At the r2SCAN meta-GGA level, bulk ZnTe (F-43m) in which 3.12% of the zinc sites are occupied by indium (impurity density 5.6×10²⁰ cm⁻³) (without spin-orbit coupling, r2SCAN+rVV10 cell size and shape kept as before doping, periodically spaced neutral dopants) (remark: not checked against measurements; its carriers are neither clearly free nor bound) shows a mean energy of the minority-spin In s level in the conduction band (above the valence band edge) of 2.13 eV, a bottom of the minority-spin In s level in the conduction band (above the valence band edge) of 1.91 eV, a top of the minority-spin In s level in the conduction band (above the valence band edge) of 2.23 eV, a filling of the minority-spin In s level in the conduction band of 3 % and a share on In of the minority-spin In s level in the conduction band of 36 %.